[r2SCAN] Na15Ge4 (space group No. 220): ΔHf = -0.09 eV atom⁻¹
[r²SCANh] ordered In1.75Ga0.25Si2O7 (space group No. 5): ΔHf = -2.53 eV atom⁻¹